We ran PBE on a film, in (001) orientation, of CaSi (thickness ≈ 8 Å, Ba substituted for the outermost Ca) and found that its near-Fermi-level density of states (DOS, window half-width ≈ 0.2 eV) is 0.527 states/eV per atom.
We ran PBE on the hexagonal close-packed Y (11-20) surface (7.2 Å thick film) and found that its near-Fermi-level density of states (DOS, window half-width ≈ 0.2 eV) is 1.779 states/eV per atom.
When Ta<sub>2</sub>Zr<sub>3</sub>C<sub>5</sub> (R-3m, No. 166) is calculated with PBE, the near-Fermi-level density of states (DOS, window half-width ≈ 0.2 eV) is 0.290 states/eV per atom, the Voigt–Reuss–Hill shear modulus is 191.0 GPa, the Young's modulus E in the Hill approximation is 460.9 GPa, the single-crystal elastic constant C11 is 506.4 GPa, the single-crystal elastic constant C12 is 129.6 GPa and the single-crystal elastic constant C13 is 148.3 GPa.
We ran optB86b-vdW on the B2 InPd (110) surface (11.5 Å thick film) and found that its near-Fermi-level density of states (DOS, window half-width ≈ 0.2 eV) is 0.433 states/eV per atom.
We ran PBEsol on Al<sub>3</sub>CuNi (P3m1, No. 156) and found that its near-Fermi-level density of states (DOS, window half-width ≈ 0.2 eV) is 0.198 states/eV per atom.
We ran PBEsol on the β-NiH (001) surface (7.3 Å thick film) (remark: doubtful) and found that its near-Fermi-level density of states (DOS, window half-width ≈ 0.2 eV) is 0.513 states/eV per atom.
We ran WC on the (110) surface of CrCo2Al (Fm-3m) (4.0 Å film) and found that its near-Fermi-level density of states (DOS, window half-width ≈ 0.2 eV) is 1.107 states/eV per atom and its largest atomic spin magnetic moment is 0.002 Bohr magnetons.
We ran r2SCAN on the (100) surface of HfNi2Si2 (I4/mmm) (5.6 Å film) and found that its near-Fermi-level density of states (DOS, window half-width ≈ 0.2 eV) is 0.680 states/eV per atom.
We ran PBEsol on the L10 PtPd (110) surface (13.6 Å thick film) and found that its near-Fermi-level density of states (DOS, window half-width ≈ 0.2 eV) is 1.852 states/eV per atom.
When the ZrHfC<sub>2</sub> (10-10) surface (R-3m, No. 166) (5.7 Å thick film) is calculated with PBEsol, the near-Fermi-level density of states (DOS, window half-width ≈ 0.2 eV) is 0.614 states/eV per atom.
When the (110) surface of Fe2CoAl (P4/mmm) (3.9 Å film) is calculated with PBEsol, the near-Fermi-level density of states (DOS, window half-width ≈ 0.2 eV) is 0.976 states/eV per atom, the spin polarisation of the electronic states near the Fermi level is -48.92 % and the largest atomic spin magnetic moment is 2.455 Bohr magnetons.
When a 2D sheet of NbSSe (P-3m1, No. 164) (4 monolayers) is calculated with vdW-DF-cx, the near-Fermi-level density of states (DOS, window half-width ≈ 0.2 eV) is 0.870 states/eV per atom.
We ran PBE on the CoRh (11-20) surface (R-3m, No. 166) (7.9 Å thick film) and found that its near-Fermi-level density of states (DOS, window half-width ≈ 0.2 eV) is 1.395 states/eV per atom, its spin polarisation of the electronic states near the Fermi level is -34.27 % and its largest atomic spin magnetic moment is 2.066 Bohr magnetons.
When the W<sub>3</sub>GeSi<sub>5</sub> (010) surface (Fmm2, No. 42) (13.7 Å thick film) is calculated with optB86b-vdW, the near-Fermi-level density of states (DOS, window half-width ≈ 0.2 eV) is 0.473 states/eV per atom.
We ran PBEsol on the FeB (001) surface (Pnma, No. 62) (5.9 Å thick film) and found that its near-Fermi-level density of states (DOS, window half-width ≈ 0.2 eV) is 0.607 states/eV per atom, its spin polarisation of the electronic states near the Fermi level is -52.42 % and its largest atomic spin magnetic moment is 1.897 Bohr magnetons.
We ran PBE on the (100) surface of WMo (Cmmm) (9.4 Å film) and found that its near-Fermi-level density of states (DOS, window half-width ≈ 0.2 eV) is 1.010 states/eV per atom.
When the TiO (11-20) surface (P-6m2, No. 187) (7.0 Å thick film) is calculated with PBEsol+U, the near-Fermi-level density of states (DOS, window half-width ≈ 0.2 eV) is 0.755 states/eV per atom.
We ran WC on a 2D sheet of ZrTe<sub>2</sub> (P-3m1, No. 164) (3 monolayers) and found that its near-Fermi-level density of states (DOS, window half-width ≈ 0.2 eV) is 0.331 states/eV per atom.
We ran PBEsol on the Ni<sub>2</sub>CoSi<sub>6</sub> (110) surface (Immm, No. 71) (6.2 Å thick film) and found that its near-Fermi-level density of states (DOS, window half-width ≈ 0.2 eV) is 0.170 states/eV per atom.
When the Ni<sub>6</sub>Fe (100) surface (C2/m, No. 12) (4.1 Å thick film) is calculated with PBE, the near-Fermi-level density of states (DOS, window half-width ≈ 0.2 eV) is 1.488 states/eV per atom, the spin polarisation of the electronic states near the Fermi level is -76.36 % and the largest atomic spin magnetic moment is 2.751 Bohr magnetons.
When a film, in (110) orientation, of FeCo (thickness ≈ 12 Å, Al substituted for the outermost Fe) is calculated with PBEsol, the near-Fermi-level density of states (DOS, window half-width ≈ 0.2 eV) is 0.685 states/eV per atom, the spin polarisation of the electronic states near the Fermi level is -36.46 % and the largest atomic spin magnetic moment is 2.595 Bohr magnetons.
When LaSbTe (P4/nmm, No. 129) is calculated with PBEsol (remark: doubtful), the near-Fermi-level density of states (DOS, window half-width ≈ 0.2 eV) is 0.230 states/eV per atom.
When a 2D sheet of ZnGeSb<sub>2</sub> (P-4m2, No. 115) (2 monolayers) is calculated with vdW-DF-cx, the near-Fermi-level density of states (DOS, window half-width ≈ 0.2 eV) is 0.355 states/eV per atom.
When the WNbSi<sub>4</sub> (100) surface (C2/m, No. 12) (16.0 Å thick film) is calculated with r2SCAN, the near-Fermi-level density of states (DOS, window half-width ≈ 0.2 eV) is 0.411 states/eV per atom.
When ZnSiAsBi (R3m) is calculated with WC, the near-Fermi-level density of states (DOS, window half-width ≈ 0.2 eV) is 0.056 states/eV per atom.
We ran PBEsol on CoLaSi (P4/nmm, No. 129) and found that its near-Fermi-level density of states (DOS, window half-width ≈ 0.2 eV) is 0.508 states/eV per atom, its spin polarisation of the electronic states near the Fermi level is 36.65 % and its largest atomic spin magnetic moment is 0.360 Bohr magnetons.
We ran LDA on a film, in (111) orientation, of Au (thickness ≈ 12 Å, Pt substituted for the outermost Au) and found that its near-Fermi-level density of states (DOS, window half-width ≈ 0.2 eV) is 0.514 states/eV per atom.
We ran RPBE on the D019 SnNi<sub>3</sub> (0001) surface (10.5 Å thick film) (remark: doubtful) and found that its near-Fermi-level density of states (DOS, window half-width ≈ 0.2 eV) is 0.834 states/eV per atom.
When a sheet of CuSe (Pmmn) (1 layer) is calculated with LDA, the near-Fermi-level density of states (DOS, window half-width ≈ 0.2 eV) is 0.393 states/eV per atom.
We ran PBE on Fe<sub>2</sub>LaP<sub>2</sub> (I4/mmm, No. 139) and found that its near-Fermi-level density of states (DOS, window half-width ≈ 0.2 eV) is 0.697 states/eV per atom.
We ran PBEsol on the Nb<sub>3</sub>CN<sub>2</sub> (010) surface (Amm2, No. 38) (18.3 Å thick film) and found that its near-Fermi-level density of states (DOS, window half-width ≈ 0.2 eV) is 0.445 states/eV per atom.
When Al<sub>2</sub>NiMn (P4/mmm, No. 123) is calculated with r2SCAN, the near-Fermi-level density of states (DOS, window half-width ≈ 0.2 eV) is 0.454 states/eV per atom, the mean Fermi velocity ⟨v<sub>F</sub>⟩ is 4.893 10⁵ m/s, the spin polarisation of the electronic states near the Fermi level is 7.88 % and the largest atomic spin magnetic moment is 2.997 Bohr magnetons.